beta-Si3N4, (0001) face, 4.4 Å thin film | DFT (PBEsol) | ionization energy: 5.89 eV
NaBiS2 in R-3m, (11-20) surface, 8.1 Å film | HSE06@PBE | ionization energy: 5.23 eV